Calculated properties

Task: estimate the PBE+SOC result for Ag2InSb [Pmm2, #25] (remark: doubtful: it includes the strain energy of another functional's geometry).
Answer: mixing energy relative to Ag3Sb and In3Sb in the Pmm2 structure 31.72 meV/atom